the reaction CH3N(CH2)CH3* + O* → CH3N(CH2)CH2* + OH* on Mo(110) by harmonic transition-state theory on r2SCAN+rVV10//rev-vdW-DF2 (remark: the same calculation in rev-vdW-DF2 missed its lab check on barriers) => log10 k_fwd (s⁻¹ per site, unit coverages) at 200 °C -0.5, log10 k_fwd (s⁻¹ per site, unit coverages) at 300 °C 1.7, log10 k_fwd (s⁻¹ per site, unit coverages) at 400 °C 3.3, log10(k_rev/s⁻¹) at 300 °C, per site at unit coverages 6.4
the reaction CH3CH2I* → CH2CH2I* + H* on Ru(0001) precovered with 5.9 CH3 per nm², 1.02 nm² cell by harmonic transition-state theory on RPBE//rev-vdW-DF2 (remark: the saddle is mainly another motion than the bond's breaking; further bonds break past the saddle) => log10 of the forward rate coefficient in s⁻¹ at 200 °C 4.4, log10 of the forward rate coefficient in s⁻¹ at 300 °C 5.7, log10 of the forward rate coefficient in s⁻¹ at 400 °C 6.7
surface reaction Rh(CH2CHCH2)* + O* ⟶ Rh(CH2CHCH)* + OH* on the Rh(111) slab by harmonic transition-state theory on optB88-vdW//rev-vdW-DF2 (remark: the same calculation in rev-vdW-DF2 missed its lab check on barriers) => log10 k_fwd (s⁻¹ per site, unit coverages) at 200 °C -0.9, log10 k_fwd (s⁻¹ per site, unit coverages) at 300 °C 1.4, log10 k_fwd (s⁻¹ per site, unit coverages) at 400 °C 3.1, log10(k_rev/s⁻¹) at 300 °C, per site at unit coverages 3.1
the reaction Cu(acac)2* + O* → Cu(acac)* + CH3C(O)2CHC(CH3)O* on Cu(111), acac: acetylacetonate by harmonic transition-state theory on rev-vdW-DF2 (remark: this method missed its lab check on barriers; the saddle is only one stage's, and another may be higher; DFT didn't follow the whole path) => log10 k_fwd (s⁻¹ per site, unit coverages) at 200 °C 2.5, log10 k_fwd (s⁻¹ per site, unit coverages) at 300 °C 3.9, log10 k_fwd (s⁻¹ per site, unit coverages) at 400 °C 4.9, log10(k_rev/s⁻¹) at 300 °C, per site at unit coverages 7.8
splitting of Ti(NH3)Cl3* into TiCl3* + NH3* on the mixed nitrogen/titanium-terminated TiN(100) surface by harmonic transition-state theory on rev-vdW-DF2 (remark: this method missed its lab check on barriers) => log10 of the forward rate coefficient in s⁻¹ at 200 °C 6.0, log10 of the forward rate coefficient in s⁻¹ at 300 °C 7.5, log10 of the forward rate coefficient in s⁻¹ at 400 °C 8.5
the reaction CHC* → C2* + H* on Mo/N-terminated β-Mo2N(001) by harmonic transition-state theory on r2SCAN+rVV10//rev-vdW-DF2 (remark: the same calculation in rev-vdW-DF2 missed its lab check on barriers) => log10 of the forward rate coefficient in s⁻¹ at 200 °C 3.1, log10 of the forward rate coefficient in s⁻¹ at 300 °C 4.8, log10 of the forward rate coefficient in s⁻¹ at 400 °C 6.0, log10(k_rev/s⁻¹) at 300 °C, per site at unit coverages 4.4
reaction Al(CH3)2(Cp)* → Al(CH3)2* + (Cp)* on Al-terminated RuAl(100) by harmonic transition-state theory on RPBE//rev-vdW-DF2 => log10 of the forward rate coefficient in s⁻¹ at 200 °C 12.2, log10 of the forward rate coefficient in s⁻¹ at 300 °C 12.5, log10 of the forward rate coefficient in s⁻¹ at 400 °C 12.6, log10(k_rev/s⁻¹) at 300 °C, per site at unit coverages 9.5, log10 of the reaction probability per gas-surface collision at 300 °C -5.3
SiH2Cl* → SiHCl* + H* on the Si-terminated NiSi2(111) surface by harmonic transition-state theory on r2SCAN+rVV10//rev-vdW-DF2 (remark: the same calculation in rev-vdW-DF2 missed its lab check on barriers) => log10 of the forward rate coefficient in s⁻¹ at 200 °C 4.3, log10 of the forward rate coefficient in s⁻¹ at 300 °C 5.7, log10 of the forward rate coefficient in s⁻¹ at 400 °C 6.6, log10(k_rev/s⁻¹) at 300 °C, per site at unit coverages 6.3
reaction Al(CH3CH(CH2)CH3)I2* → Al(CH3CH(CH2)CH3)I* + I* on Al-terminated θ-CuAl2(001) by harmonic transition-state theory on optB88-vdW//rev-vdW-DF2 (remark: the same calculation in rev-vdW-DF2 missed its lab check on barriers) => log10 of the forward rate coefficient in s⁻¹ at 200 °C 10.8, log10 of the forward rate coefficient in s⁻¹ at 300 °C 11.2, log10 of the forward rate coefficient in s⁻¹ at 400 °C 11.4, log10(k_rev/s⁻¹) at 300 °C, per site at unit coverages 12.1, log10 of the reaction probability per gas-surface collision at 300 °C 0.0
the reaction ScCp2Cl* → ScCpCl* + (Cp)* on Al/Sc-terminated Al3Sc(111) by harmonic transition-state theory on rev-vdW-DF2 (remark: this method missed its lab check on barriers; DFT didn't follow the whole path) => log10 of the forward rate coefficient in s⁻¹ at 200 °C 10.4, log10 of the forward rate coefficient in s⁻¹ at 300 °C 10.7, log10 of the forward rate coefficient in s⁻¹ at 400 °C 11.0, log10(k_rev/s⁻¹) at 300 °C, per site at unit coverages 3.3, log10 of the reaction probability per gas-surface collision at 300 °C 0.0
the reaction C2H5* → C2H4* + H* on Pt(111) by harmonic transition-state theory on optB88-vdW//rev-vdW-DF2 (remark: the same calculation in rev-vdW-DF2 missed its lab check on barriers) => log10 of the forward rate coefficient in s⁻¹ at 200 °C 5.7, log10 of the forward rate coefficient in s⁻¹ at 300 °C 6.9, log10 of the forward rate coefficient in s⁻¹ at 400 °C 7.7, log10(k_rev/s⁻¹) at 300 °C, per site at unit coverages 5.1
the reaction Al(CH3CH(CH2)CH3)I* → AlI* + CH3CH(CH2)CH3* on Al-terminated Al3Ti(110) by harmonic transition-state theory on optB88-vdW//rev-vdW-DF2 (remark: the same calculation in rev-vdW-DF2 missed its lab check on barriers) => log10 of the forward rate coefficient in s⁻¹ at 200 °C 7.1, log10 of the forward rate coefficient in s⁻¹ at 300 °C 8.0, log10 of the forward rate coefficient in s⁻¹ at 400 °C 8.6, log10(k_rev/s⁻¹) at 300 °C, per site at unit coverages 12.1
the reaction CH3F* → CH3* + F* on Al/Ir-terminated IrAl(110) by harmonic transition-state theory on optB88-vdW//rev-vdW-DF2 (remark: the same calculation in rev-vdW-DF2 missed its lab check on barriers) => log10 of the forward rate coefficient in s⁻¹ at 200 °C 5.0, log10 of the forward rate coefficient in s⁻¹ at 300 °C 6.4, log10 of the forward rate coefficient in s⁻¹ at 400 °C 7.5, log10(k_rev/s⁻¹) at 300 °C, per site at unit coverages -3.8, log10 of the reaction probability per gas-surface collision at 300 °C -5.7
reaction CCO* → CO* + C* on Ir(111) precovered with 3.9 CO per nm², 1.03 nm² of surface per periodic cell by harmonic transition-state theory on RPBE//rev-vdW-DF2 => log10 of the forward rate coefficient in s⁻¹ at 200 °C 5.6, log10 of the forward rate coefficient in s⁻¹ at 300 °C 6.8, log10 of the forward rate coefficient in s⁻¹ at 400 °C 7.7, log10(k_rev/s⁻¹) at 300 °C, per site at unit coverages 2.9
reaction MoBr* + H* → Mo* + HBr* on Si-terminated tetragonal MoSi2(112) by harmonic transition-state theory on RPBE//rev-vdW-DF2 => log10 k_fwd (s⁻¹ per site, unit coverages) at 200 °C -14.7, log10 k_fwd (s⁻¹ per site, unit coverages) at 300 °C -9.8, log10 k_fwd (s⁻¹ per site, unit coverages) at 400 °C -6.4, log10(k_rev/s⁻¹) at 300 °C, per site at unit coverages 10.7
the reaction CHC* → CH* + C* on Ni-terminated δ-Ni2Si(100) (axes b < a < c) by harmonic transition-state theory on r2SCAN+rVV10//rev-vdW-DF2 (remark: the same calculation in rev-vdW-DF2 missed its lab check on barriers) => log10 of the forward rate coefficient in s⁻¹ at 200 °C -6.2, log10 of the forward rate coefficient in s⁻¹ at 300 °C -2.9, log10 of the forward rate coefficient in s⁻¹ at 400 °C -0.6, log10(k_rev/s⁻¹) at 300 °C, per site at unit coverages 3.9